Q: What does r²SCAN+rVV10 give for HfPd₂Te₃ [P2₁/m, #11]?
A: The product of resistivity and electron mean free path along the least favourable axis is 76.0 ×10⁻¹⁶ Ω m².

Q: What does DFT (r2SCAN) give for AuPt₃La₂Si₄ [P4̄m2, #115]?
A: The product of resistivity and electron mean free path along the least favourable axis is 25.1 ×10⁻¹⁶ Ω m².

Q: What does DFT (r2SCAN) give for Mn₄LaSi₂ [Cmmm, #65]?
A: The product of resistivity and electron mean free path along the least favourable axis is 23.0 ×10⁻¹⁶ Ω m².

Task: estimate the DFT (r2SCAN) result for In₂Pd₂Ti₃ [R3̄m, #166].
Answer: product of resistivity and electron mean free path along the least favourable axis 30.1 ×10⁻¹⁶ Ω m² and charge-current spin polarization P_j 6 %

Task: estimate the DFT (r2SCAN) result for Zn₆Au₁₂Mg [R3̄, #148].
Answer: product of resistivity and electron mean free path along the least favourable axis 13.2 ×10⁻¹⁶ Ω m²

Q: What does DFT (r2SCAN) give for NiY₂B₁₀ [Pbam, #55]?
A: The product of resistivity and electron mean free path along the least favourable axis is 33.5 ×10⁻¹⁶ Ω m².

Q: What does DFT (r2SCAN) give for GaZr₃O [Cmcm, #63]?
A: The product of resistivity and electron mean free path along the least favourable axis is 53.0 ×10⁻¹⁶ Ω m².

Task: estimate the DFT (r2SCAN) result for Pt₃Na₄ [P6/mmm, #191].
Answer: product of resistivity and electron mean free path along the least favourable axis 25.7 ×10⁻¹⁶ Ω m²

Task: estimate the DFT (r2SCAN) result for Co₅ZrB₂ [Immm, #71].
Answer: product of resistivity and electron mean free path along the least favourable axis 18.2 ×10⁻¹⁶ Ω m² and charge-current spin polarization P_j 21 %

Q: What does DFT (r2SCAN) give for InZnPt₂Ba [I4̄m2, #119]?
A: The product of resistivity and electron mean free path along the least favourable axis is 16.8 ×10⁻¹⁶ Ω m².

Q: What does DFT (r2SCAN) give for Fe₅WTi₆ [Immm, #71]?
A: The product of resistivity and electron mean free path along the least favourable axis is 12.0 ×10⁻¹⁶ Ω m² and the charge-current spin polarization P_j is -17 %.

Task: estimate the DFT (r2SCAN) result for In₃PdRh₂Mg₃ [P6̄2m, #189].
Answer: product of resistivity and electron mean free path along the least favourable axis 17.7 ×10⁻¹⁶ Ω m²